{"formula": "Si13C", "sg": "Imm2", "xc": "MEAM (force field)", "shear modulus (Hill average) [GPa]": 65.46, "Young's modulus (Hill average) [GPa]": 162.7, "Poisson's ratio (Hill average)": 0.242, "Vickers hardness (empirical estimate) [GPa]": 9.885, "longitudinal speed of sound in a polycrystal [km/s]": 8.946, "transverse speed of sound in a polycrystal [km/s]": 5.217}
{"formula": "MnPd2PtNi4", "sg": "P4/mmm", "xc": "MACE-MPA-0 (machine-learned potential)", "shear modulus (Hill average) [GPa]": 76.84, "Young's modulus (Hill average) [GPa]": 201.4, "elastic constant C11 [GPa]": 247.0, "elastic constant C12 [GPa]": 133.4, "elastic constant C13 [GPa]": 152.2, "elastic constant C33 [GPa]": 226.9}
{"formula": "In6GaP7", "sg": "R3", "xc": "SevenNet-l3i5+D3(BJ) (machine-learned potential)", "shear modulus (Hill average) [GPa]": 35.18, "Young's modulus (Hill average) [GPa]": 88.76, "elastic constant C11 [GPa]": 112.3, "elastic constant C12 [GPa]": 39.04, "elastic constant C13 [GPa]": 34.92, "elastic constant C33 [GPa]": 116.1}
{"formula": "Al5Zn", "sg": "Pmma", "xc": "MACE-MPA-0 (machine-learned potential)", "shear modulus (Hill average) [GPa]": 11.83, "Young's modulus (Hill average) [GPa]": 33.70, "Poisson's ratio (Hill average)": 0.424, "longitudinal speed of sound in a polycrystal [km/s]": 5.135, "transverse speed of sound in a polycrystal [km/s]": 1.867, "elastic Debye temperature [K]": 248.9}
{"formula": "V3W2", "sg": "C2/m", "xc": "PET-OMat-S (machine-learned potential)", "shear modulus (Hill average) [GPa]": 53.50, "Young's modulus (Hill average) [GPa]": 148.4, "Poisson's ratio (Hill average)": 0.387, "longitudinal speed of sound in a polycrystal [km/s]": 4.936, "transverse speed of sound in a polycrystal [km/s]": 2.120, "elastic Debye temperature [K]": 292.3}
{"formula": "NbCuAl", "sg": "Imma", "case": "on the lattice of ZrCuAl", "xc": "PBEsol", "shear modulus (Hill average) [GPa]": 74.72, "Young's modulus (Hill average) [GPa]": 181.2, "Poisson's ratio (Hill average)": 0.212, "longitudinal speed of sound in a polycrystal [km/s]": 5.653, "transverse speed of sound in a polycrystal [km/s]": 3.417, "elastic Debye temperature [K]": 447.5}
{"formula": "TiRhCuSn", "sg": "F-43m", "xc": "PET-MAD-S 1.6 (machine-learned potential)", "remark": "doubtful: the cell is unstable against strain in DFT", "shear modulus (Hill average) [GPa]": 39.63, "Young's modulus (Hill average) [GPa]": 109.5, "elastic constant C11 [GPa]": 184.3, "elastic constant C12 [GPa]": 138.7, "elastic constant C44 [GPa]": 57.44, "Poisson's ratio (Hill average)": 0.381}
{"formula": "HgZn3Se2Te2", "sg": "R3m", "xc": "MACE-MPA-0 (machine-learned potential)", "shear modulus (Hill average) [GPa]": 18.25, "Young's modulus (Hill average) [GPa]": 48.15, "elastic constant C11 [GPa]": 72.10, "elastic constant C12 [GPa]": 31.54, "elastic constant C13 [GPa]": 26.99, "elastic constant C33 [GPa]": 85.14}
{"formula": "SrAu3Sn", "sg": "P4/nmm", "xc": "SevenNet-0 (machine-learned potential)", "shear modulus (Hill average) [GPa]": 11.79, "Young's modulus (Hill average) [GPa]": 33.23, "elastic constant C11 [GPa]": 62.21, "elastic constant C12 [GPa]": 53.46, "elastic constant C13 [GPa]": 67.56, "elastic constant C33 [GPa]": 109.5}
{"formula": "In3Ga4Sb4As3", "sg": "R3m", "xc": "SevenNet-l3i5 (machine-learned potential)", "shear modulus (Hill average) [GPa]": 17.08, "Young's modulus (Hill average) [GPa]": 44.67, "elastic constant C11 [GPa]": 61.58, "elastic constant C12 [GPa]": 26.15, "elastic constant C13 [GPa]": 25.51, "elastic constant C33 [GPa]": 71.22}
{"formula": "Ta4C3P", "sg": "R-3m", "case": "same cell size and shape as Zr4C3P", "xc": "PET-OMat-S (machine-learned potential)", "shear modulus (Hill average) [GPa]": 73.11, "Young's modulus (Hill average) [GPa]": 187.2, "elastic constant C11 [GPa]": 254.3, "elastic constant C12 [GPa]": 73.22, "elastic constant C13 [GPa]": 83.68, "elastic constant C33 [GPa]": 289.9}
{"formula": "TlRbK2Cl4", "sg": "P2/m", "xc": "PET-MAD-S 1.6 (machine-learned potential)", "shear modulus (Hill average) [GPa]": 9.56, "Young's modulus (Hill average) [GPa]": 24.49, "Poisson's ratio (Hill average)": 0.281, "longitudinal speed of sound in a polycrystal [km/s]": 3.120, "transverse speed of sound in a polycrystal [km/s]": 1.722, "elastic Debye temperature [K]": 178.4}
{"formula": "ZrTiGe2Se2", "sg": "P4mm", "xc": "PBEsol", "shear modulus (Hill average) [GPa]": 79.03, "Young's modulus (Hill average) [GPa]": 194.0, "elastic constant C11 [GPa]": 212.7, "elastic constant C12 [GPa]": 79.93, "elastic constant C13 [GPa]": 69.61, "elastic constant C33 [GPa]": 204.8}
{"formula": "CdZn3S4", "sg": "P-4m2", "xc": "MACE-MPA-0 (machine-learned potential)", "shear modulus (Hill average) [GPa]": 26.29, "Young's modulus (Hill average) [GPa]": 69.53, "elastic constant C11 [GPa]": 109.3, "elastic constant C12 [GPa]": 28.80, "elastic constant C13 [GPa]": 55.52, "elastic constant C33 [GPa]": 88.17}
{"formula": "TiAu2Zn", "sg": "P4/mmm", "xc": "SevenNet-l3i5 (machine-learned potential)", "shear modulus (Hill average) [GPa]": 6.61, "Young's modulus (Hill average) [GPa]": 19.41, "elastic constant C11 [GPa]": 116.1, "elastic constant C12 [GPa]": 110.0, "elastic constant C13 [GPa]": 92.23, "elastic constant C33 [GPa]": 108.8}
{"formula": "Sn6SSeTe4", "sg": "Cm", "xc": "MACE-MPA-0 (machine-learned potential)", "shear modulus (Hill average) [GPa]": 4.87, "Young's modulus (Hill average) [GPa]": 12.53, "Poisson's ratio (Hill average)": 0.287, "longitudinal speed of sound in a polycrystal [km/s]": 1.774, "transverse speed of sound in a polycrystal [km/s]": 0.969, "elastic Debye temperature [K]": 97.80}